rev-vdW-DF2 predicts that Al(CH3)3F(ads) → Al(CH3)3(ads) + F(ads) on the Pt(111) surface has a d_TS(Al-F), breaking bond of 2.71 angstrom, a ν_imag of the transition state (magnitude, slab frozen) of 137 cm^-1, a net atomic Bader charges summed over the adsorbate in the transition state of 0.73 e and a ZPE correction to E_a,fwd of -0.05 eV.
transition-state theory on rev-vdW-DF2 with r2SCAN+rVV10's prefactor predicts that a single Ni adatom on bare wurtzite ZnO(10-10) (remark: the same calculation in r2SCAN+rVV10 missed its lab check on barriers; the adatom is metastable, as it's lower once it enters or rearranges the surface; assumes that the spin changes freely along the path) has a per-path rate constant for hopping in the lowest-barrier direction at 25 °C of 630000 s⁻¹, a per-path rate constant for hopping in the lowest-barrier direction at 100 °C of 1.5e+07 s⁻¹, a per-path rate constant for hopping in the lowest-barrier direction at 250 °C of 5.4e+08 s⁻¹ and a per-path rate constant for hopping in the lowest-barrier direction at 400 °C of 4e+09 s⁻¹.
r²SCAN predicts that a Ti-on-Cd substitution (TiCd) in sphalerite-type cadmium telluride (lowest-energy configuration for each charge state) (remark: not checked against measurements) has an Ω_rel for q = +1 with E_F at the valence-band maximum of -0.8 Å³, a charge-state +1 relaxation volume, Fermi level pinned to the conduction band edge of 12.0 Å³, a min. slope of formation energy vs. (001) biaxial tensile strain across orientational variants of the defect, q = +1, E_F = VBM of -3 meV/%, a largest (most positive) strain derivative of the formation energy among defect orientations, (001) biaxial tension, charge state +1, Fermi level at the valence band maximum of 9 meV/%, a rate of change of the formation energy with uniaxial-stress tensile strain along [110], q = +1, Fermi energy at the valence band edge, lowest value over orientations of -1 meV/% and an upper limit over orientations of the formation energy vs. tensile strain slope, uniaxial stress along [110], charge +1, Fermi energy at the valence band edge of 4 meV/%.
rev-vdW-DF2 gives the reaction Ru(PhEt)(chd)* → Ru(chd)* + PhEt* on Ru(10-15) precovered with 5.9 O per nm² (1.69 nm² cell, PhEt: ethylbenzene, chd: 1,3-cyclohexadiene) (remark: this method missed its lab check on clean surfaces' barriers; the layer rearranges into a higher form than its reference, and a lower one may exist; the search may have missed a lower arrangement of the layer; the clean surface's value is doubtful; the top lies below the separated reactants or products) a coverage-induced shift of the transition-state energy from its clean-surface value, both relative to the gas phase of 2.10 eV.
r2SCAN molecular dynamics predicts that one impact of a neutral 25 eV Ar atom on F/W(110) with 14.2 F per nm² added to the bare surface (θ_i = 0°, impact parameters 1.68 Å to F (1.6 Å above the top) and 1.37 Å to F (1.3 Å above the top), T = 0 K, depth zero at the host's topmost atom and positive inward) (remark: one trajectory, not a mean) has an instantaneous depth of the bombarding particle 1.2 fs into the trajectory of -4.35 angstrom, an instantaneous depth of the bombarding particle 7.1 fs into the trajectory of -3.70 angstrom, an instantaneous depth of the bombarding particle 13 fs into the trajectory of -3.06 angstrom, an instantaneous depth of the bombarding particle 19.1 fs into the trajectory of -2.44 angstrom, an instantaneous depth of the bombarding particle 27.1 fs into the trajectory of -1.76 angstrom and an instantaneous depth of the bombarding particle 38.5 fs into the trajectory of -1.11 angstrom.
r2SCAN+rVV10 predicts that the reaction Fe* + 2 Cl* + CH3CN(g) → Fe vacancy + FeCl2(CH3CN)(g) at a top Fe atom (originally bonded to 5 Cl) on FeCl2(10-14) (1.50 nm² cell) (remark: not checked against measurements; includes a rearrangement of the surface; the vacancy's form may be peculiar to r2SCAN+rVV10) has an overall ΔE per removed atom of 1.33 eV.
r²SCAN predicts that Mn substituting for Al at the Σ3 (112)[1-10] symmetric tilt grain boundary in L12 Al3Sc (1.22 solute atoms per nm²) has a closest Mn-Al approach of 2.76 angstrom, a closest Mn-Sc approach of 2.89 angstrom, a Bader charge of the Mn solute of -0.07 e, a solute-induced expansion normal to the boundary (relative to the clean boundary) of -0.03 angstrom and a magnetic moment of the Mn solute of 3.82 μ_B.
GGA-PBEsol predicts that polar Pca2₁ Hf0.5Zr0.5O2 with anion-site C at 3.12% and charge-compensating O vacancies at 3.12% of the O sites (no applied stress, one SQS realization with cell contents Hf16Zr16C2O60) (remark: not checked against measurements) has an ε_∞ (mean) of 5.62.
harmonic transition-state theory on rev-vdW-DF2 gives CH3OH* dissociation to CH3O* and H* on the Ir(111) surface at a Cp precoverage of 1.9 nm⁻² (slab area 1.61 × 10⁻¹⁴ cm² per cell) (remark: this method missed its lab check on clean surfaces' barriers; the layer has a lower arrangement that the search missed; any barrier to entering the layer is left out) a log10(s_r) at 300 °C, with s_r the reactive sticking coefficient without blocking by the layer of -3.4.
PBEsol ΔSCF on r2SCAN+rVV10 geometries gives a surface O atom (bonded to H and 2 Ga; 0.1 Å below the adsorbate-free surface's top heavy atom) beside reacted AsH3 (split into AsH2 (on Ga) and H (on O)) on bare β-Ga2O3(010) (coverage 0.73 per nm²) (remark: its lab check passed, but had no case like this; the surface is metastable, as it has a lower form; other products may be lower) an O 1s BE (vs. E_vac of the adsorbate-free surface, one-point calibration to experiment) of 538.42 eV and a ΔBE(O 1s) vs. the substrate peak of 2.00 eV.
r2SCAN on HSE06 geometries gives an Al–Mg defect pair (AlSi–MgSi) in beta-silicon nitride (q = 0, S = 1/2, approximately C1 symmetry) a net spin magnetization summed over all Al sites of 0.00 electrons, a net spin magnetization summed over all Mg sites of 0.00 electrons, a net spin magnetization summed over all N sites of 1.03 electrons and a net spin magnetization summed over all Si sites of -0.02 electrons.
RPBE//rev-vdW-DF2 predicts that Si3H8* → SiH3SiH2SiH2* + H* on NiSi(111) (Ni/Si-terminated) with 1.9 nm⁻² of preadsorbed acetylacetonate (1.54 nm² cell, acac: acetylacetonate) (remark: an adsorbed state may be short-lived; the reactant is unbound in this method, so this means little) has a barrier height from the adsorbed reactant to the transition state of 0.31 eV.